formula & symmetry & method & result \\
\hline
BaPt2Ga & R-3m & r²SCAN & field gradient Vzz (Pt) 21.6 ×10²¹ V/m²; field gradient's asymmetry (Pt) 0.00 \\
IrK$_2$Cs$_2$O$_6$ & C2/m & r²SCAN & field gradient Vzz (Ir) 26.2 ×10²¹ V/m²; field gradient's asymmetry (Ir) 0.03; quadrupole coupling size (Ir) 517 MHz; highest NQR line (Ir) 259 MHz \\
Os$_2$YbSi$_2$ & I4/mmm & r²SCAN & field gradient Vzz (Os) 22.7 ×10²¹ V/m²; field gradient's asymmetry (Os) 0.02; quadrupole coupling size (Os) 472 MHz; highest NQR line (Os) 236 MHz \\
AuCeBaSe$_3$ & Cmcm & r2SCAN+rVV10 & field gradient Vzz (Au) -9.60 ×10²¹ V/m²; field gradient's asymmetry (Au) 0.72 \\
CsRb2IrF6 & Pmmn & r²SCAN & field gradient Vzz (Ir) 0.74 ×10²¹ V/m²; field gradient's asymmetry (Ir) 0.20; quadrupole coupling size (Ir) 14.7 MHz; highest NQR line (Ir) 7.39 MHz \\
In$_4$PtEu & Cmcm & r²SCAN & field gradient Vzz (Pt) 5.72 ×10²¹ V/m²; field gradient's asymmetry (Pt) 0.11 \\
OsNa$_6$O$_6$ & R-3 & r²SCAN & field gradient Vzz (Os) -21.1 ×10²¹ V/m²; field gradient's asymmetry (Os) 0.06 \\
SnSb$_6$Te$_{10}$ & R-3m & r2SCAN+rVV10 & field gradient Vzz (Sn) 0.41 ×10²¹ V/m² \\
Sc4Pd3Pt2 & C2/m & r²SCAN & field gradient Vzz (Pt) -14.2 ×10²¹ V/m²; field gradient's asymmetry (Pt) 0.32 \\
IrMg$_3$Y & P2$_1$/m & r²SCAN & field gradient Vzz (Ir) 26.6 ×10²¹ V/m²; field gradient's asymmetry (Ir) 0.40; quadrupole coupling size (Ir) 524 MHz; highest NQR line (Ir) 269 MHz \\
IrFe$_3$Hf$_2$ & P6$_3$/mmc & r²SCAN & field gradient Vzz (Ir) -2.69 ×10²¹ V/m²; field gradient's asymmetry (Ir) 0.00; quadrupole coupling size (Ir) 53.0 MHz; highest NQR line (Ir) 26.5 MHz \\
PtIrO4 & P2/m & r²SCAN & field gradient Vzz (Ir) 13.1 ×10²¹ V/m²; field gradient's asymmetry (Ir) 0.98; quadrupole coupling size (Ir) 258 MHz; highest NQR line (Ir) 148 MHz \\
Ag$_2$PtCa$_8$ & Cm & r²SCAN & field gradient Vzz (Pt) 5.30 ×10²¹ V/m²; field gradient's asymmetry (Pt) 0.03 \\
OsUB$_4$ & Cmmm & r²SCAN & field gradient Vzz (Os) -5.10 ×10²¹ V/m²; field gradient's asymmetry (Os) 0.66; quadrupole coupling size (Os) 106 MHz; highest NQR line (Os) 56.8 MHz \\
Cr2FeNi & Cmm2 & r²SCAN & field gradient Vzz (Fe) 4.05 ×10²¹ V/m²; field gradient's asymmetry (Fe) 0.89; field gradient Vzz (Ni) 1.60 ×10²¹ V/m²; field gradient's asymmetry (Ni) 0.42; quadrupole coupling size (Ni) 6.25 MHz; highest NQR line (Ni) 3.22 MHz \\
InAuNa$_2$I$_6$ & R3 & r2SCAN+rVV10 & field gradient Vzz (Au) 38.7 ×10²¹ V/m²; field gradient's asymmetry (Au) 0.00; quadrupole coupling size (Au) 512 MHz; highest NQR line (Au) 256 MHz \\
ZnHgLi$_2$F$_6$ & R3 & r²SCAN & field gradient Vzz (Hg) 15.9 ×10²¹ V/m²; field gradient's asymmetry (Hg) 0.00; quadrupole coupling size (Hg) 149 MHz; highest NQR line (Hg) 74.4 MHz \\
AuSc$_5$ & C2/m & r²SCAN & field gradient Vzz (Au) -13.8 ×10²¹ V/m²; field gradient's asymmetry (Au) 0.69; quadrupole coupling size (Au) 183 MHz; highest NQR line (Au) 98.4 MHz \\
BaSrPt & P3m1 & r2SCAN+rVV10 & field gradient Vzz (Pt) -0.45 ×10²¹ V/m²; field gradient's asymmetry (Pt) 0.00 \\
Ba2PtCuZn6 & R-3m & r²SCAN & field gradient Vzz (Pt) 5.86 ×10²¹ V/m²; field gradient's asymmetry (Pt) 0.00 \\
AgAuZn4 & C2/m & r²SCAN & field gradient Vzz (Au) -9.16 ×10²¹ V/m²; field gradient's asymmetry (Au) 0.28; quadrupole coupling size (Au) 121 MHz; highest NQR line (Au) 61.4 MHz \\
OsPu$_3$Rb$_2$O$_{12}$ & P-1 & r2SCAN+U & field gradient Vzz (Os) 14.0 ×10²¹ V/m²; field gradient's asymmetry (Os) 0.35 \\
InAu$_2$Ag$_5$ & Pbam & r²SCAN & field gradient Vzz (Au) -3.68 ×10²¹ V/m²; field gradient's asymmetry (Au) 0.02; quadrupole coupling size (Au) 48.7 MHz; highest NQR line (Au) 24.3 MHz \\
Al$_3$AuLa & I4mm & r²SCAN & field gradient Vzz (Au) -1.18 ×10²¹ V/m²; field gradient's asymmetry (Au) 0.00 \\